Task: estimate the r2SCAN+D3(BJ) result for HfSn₄Se₁₀ (space group P3̄m1, No. 164) (-1.5% uniaxial deformation along [11̄00]).
Answer: elastic strain energy 2.022 meV per atom and uniaxial stress (tension positive) -1.626 GPa

Q: What does HSE06 hybrid DFT give for Ni4Zn3 (space group I4/mmm)?
A: The DOS within ~0.2 eV of E_F is 0.495 states/eV per atom.

Q: What does PBEsol+DMFT give for ZrIrCo₄ (space group F4̄3m, No. 216)?
A: The computed VBM–CBM gap is 0.00 eV.

Task: estimate the DFT (PBEsol) result for Cd₄Pd₂GaAl (space group P6̄m2, No. 187) (+2.4% biaxial strain parallel to (0001)) (remark: doubtful).
Answer: elastic strain energy 12.68 meV per atom